DFT results

Task: estimate the LDA on r2SCAN geometries result for the (111) coherent twin boundary in Ag (Fm$\bar{3}$m, no. 225) (normal strain of −3% across the plane (negative = compressive), σ$_{⊥}$ held at the resulting value and its work included) (remark: not checked against measurements).
Answer: fault energy per unit area 18.0 mJ/m²

Q: What does rev-vdW-DF2 give for CH$_{3}$CH(CH$_{3}$)OH adsorbed on the Ir(111) surface?
A: The shortest interfacial O–Ir bond, adsorbate O to surface Ir is 2.25 Å, the length of the C–C bond in the adsorbed state is 1.51 Å and the d_C–O of the adsorbed species is 1.48 Å.